Compound & Space group & Case & Functional & Remark & Result \\
\hline
Cl on an outer site of N in free-standing monolayer MoSi2N4 & - & - & HSE & such sites, shapes and spins missed their lab check & net magnetic moment from spin at q = +2 0.0 μB; nearest-neighbor distance of the Cl atom (to Si) in the +2 charge state 2.30 Å; atomic charge of Cl by Bader partitioning, total charge +2 -0.78 e; net magnetic moment from spin at q = 0 0.0 μB; nearest-neighbor distance of the Cl atom (to Si) in the 0 charge state 2.19 Å; atomic charge of Cl by Bader partitioning, total charge 0 -0.75 e \\
α-cristobalite SiO$_2$ cut along the (101) plane and hydroxylated to 4.9 Q³ Si–OH groups per nm² & - & etch step (*O)3Hf(OH) + HF(g) → (*O)3HfF + H2O(g) (HF replacing OH; Hf in place of the reacting Si atom), simulation cell of 1.63 nm² & HSE06-D3(BJ)//r2SCAN+rVV10 with a ωB97M-V cluster correction & not checked against measurements; a lower adsorbed state, with the proton already passed, may exist & pre-reaction adsorption energy (negative = favorable) -0.74 eV \\
the gas-phase ion-pair formation e⁻ + TiMeF3 → TiMeF2⁺ + F⁻ + e⁻ & - & - & r2SCAN-D4//ωB97X-D3(BJ) & not checked against measurements & thermochemical threshold at 0 K 11.07 eV \\
dimerized Ge(100)-(2×1) surface saturated with one H atom per dimer atom & - & GeH4 adsorbed, A = 1.28 nm² per cell & r2SCAN+rVV10 & not checked against measurements & molecular ΔE$_{ads}$ (negative for binding) -0.21 eV \\
the gas-phase abstraction Ni(acac)2 + OH → Ni(CH3C(O)CHC(CH2)O)(acac) + H2O & - & acac: acetylacetonate & ωB97M-V//ωB97X-D3(BJ) & - & Eckart tunneling correction factor for the highest transition state at 100 °C 1; Eckart tunneling correction factor for the highest transition state at 200 °C 1; Eckart tunneling correction factor for the highest transition state at 300 °C 1; Eckart tunneling correction factor for the highest transition state at 400 °C 1 \\
dimerized Si(100) (2×1) with a monolayer of H, one on each dimer atom & - & C atom (in C9H17HfN2; bonded to 3 H and N; one of 4 alike) of the adsorbed product of the step Si-H* + HfCp(NMe2)3 → Si-Hf(C5H5)(NMe2)2* + HNMe2, areal coverage of 0.85 per square nanometer & r2SCAN+rVV10 & the product may have lower forms & length of the shortest carbon–hydrogen bond 1.09 Å; longest C–H bond 1.10 Å; C–N bond length 1.45 Å; height z (z = 0 at the top heavy atom of the adsorbate-free surface) 4.3 Å \\
non-crystalline Ga-Zn oxide of metal composition Ga:Zn = 2:1 & - & Ga atom (bonded to 4 O; 3.07 Å from the defect) at interstitial H (charge -1; as a hydroxyl; nearest metals Ga at 2.5 Å, Ga at 2.5 Å, Zn at 2.6 Å, Zn at 2.7 Å and Ga at 3.1 Å) & HSE06 on r2SCAN geometries & such values missed their lab check; a learned potential made the glass; metals trap two of the electrons, and in HSE06 such forms are almost never as stable as charge +1; includes a lasting rearrangement of the glass & quadrupole interaction constant C_Q of the ⁷¹Ga nucleus -8.6 MHz \\
aluminum nitride & - & $\mathrm{Ge_{Al}}$ center, charge 0, spin 1/2, about Cs symmetry, nucleus: Al with 4 N at 1.86 to 1.89 Å, 3.2 Å from the atom with the most spin & PBEsol on HSE06 geometries & this charge is never the stable one; the isotropic part lacks core polarization & ²⁷Al isotropic hyperfine coupling constant 20.9 MHz; axial hyperfine coupling constant b of ²⁷Al with A∥ = a + 2b 1.66 MHz \\
gaseous GaCl(NEt2)⁻ & - & singlet, anion of: chloro(diethylamido)gallium & ωB97X-D3(BJ) & - & Ga Hirshfeld charge -0.07 e; Cl Hirshfeld charge -0.46 e; NEt2 ligand charge (Hirshfeld) -0.47 e \\
K + Nb system (two neutral atoms in free space) & - & lowest state identified, spin-unrestricted SCF & scalar-relativistic LDA & unlike r2SCAN's & twice the total spin projection (2S_z) at 0.3 Å 4; twice the total spin projection (2S_z) at 0.35 Å 2; twice the total spin projection (2S_z) at 0.6 Å 0.00; twice the total spin projection (2S_z) at 2 Å 4 \\
3C-SiC & F-43m & Na on Si's site, neutral, 3 unpaired electrons, 1e20 defects/cm³, 300 K, relaxation-time approximation & HSE06 (partly with r2SCAN force constants) + T-matrix and Boltzmann transport & the same calculation in r2SCAN missed its lab check; leaves out scattering by the defect's spin or reorientation; may not be converged in the phonon mesh; the change in the bonds probably reaches beyond the atoms calculated; from a small supercell, whose images affect the defect strongly & cut-off frequency below which phonon modes account for 50% of the lattice heat conduction 2.1 THz; phonon MFP Λ at κ$_{cum}$/κ$_L$ = 50% 2300 nm \\
the gas-phase dissociative ionization e⁻ + BH(PH3) → BH⁺ + PH3 + 2 e⁻ & - & - & B2GP-PLYP-D3(BJ)//ωB97X-D3(BJ) & not checked against measurements & thermochemical threshold at 0 K 10.43 eV \\